First-principles data

HSE06 hybrid DFT gives Rb2NaCaF6 in #225 (at 9 GPa) a lowest Γ-point phonon frequency excluding acoustic modes (imaginary reported as negative) of -51.57 cm⁻¹. GGA-PBEsol gives magnesium germanium diarsenide in #33 a lowest Γ-point phonon frequency excluding acoustic modes (imaginary reported as negative) of 49.16 cm⁻¹. GGA-PBEsol gives Hf4GaSi in #97 a lowest Γ-point phonon frequency excluding acoustic modes (imaginary reported as negative) of 82.66 cm⁻¹. r2SCAN meta-GGA gives BaMgPd2Al2 in P-3m1 a lowest Γ-point phonon frequency excluding acoustic modes (imaginary reported as negative) of 45.59 cm⁻¹. PET-OMat-S (machine-learned potential) gives Ga2AlSbAs2 in #8 a lowest Γ-point phonon frequency excluding acoustic modes (imaginary reported as negative) of 64.23 cm⁻¹, a lattice thermal conductivity at 300 K, averaged over x, y and z of 18.64 W m-1 K-1 and a mean phonon thermal conductivity κph at 300 K, excluding phonon-isotope scattering of 18.93 W m-1 K-1. r2SCAN meta-GGA gives CdSrMgMoO6 in F-43m a lowest Γ-point phonon frequency excluding acoustic modes (imaginary reported as negative) of -263.9 cm⁻¹ and a signed birefringence (nε − nω) of 0.000. r²SCAN+rVV10 predicts that ZrPt2S2Te4 in #156 (at 0.5 GPa) has a lowest Γ-point phonon frequency excluding acoustic modes (imaginary reported as negative) of 26.62 cm⁻¹. PET-MAD-S 1.6 (machine-learned potential) gives TaNbMo2C3 in R3m a lowest Γ-point phonon frequency excluding acoustic modes (imaginary reported as negative) of 78.77 cm⁻¹. r2SCAN meta-GGA predicts that CaNb2O5 in Pmmn has a lowest Γ-point phonon frequency excluding acoustic modes (imaginary reported as negative) of -115.5 cm⁻¹. BEEF-vdW predicts that Hf2SiC in #194 has a lowest Γ-point phonon frequency excluding acoustic modes (imaginary reported as negative) of 63.54 cm⁻¹. GGA-PBEsol gives Sr4GeS5 in #79 (at 1 GPa) a lowest Γ-point phonon frequency excluding acoustic modes (imaginary reported as negative) of 48.56 cm⁻¹. GGA-PBEsol predicts that NaScAg2Cl6 in #146 (+1.5% equibiaxial strain in (0001), other strain components zero) has a lowest Γ-point phonon frequency excluding acoustic modes (imaginary reported as negative) of 32.84 cm⁻¹, a mean clamped-ion dielectric constant of 3.814, a long-wavelength index of refraction (isotropic average) of 1.953 and a signed birefringence (nε − nω) of -0.042.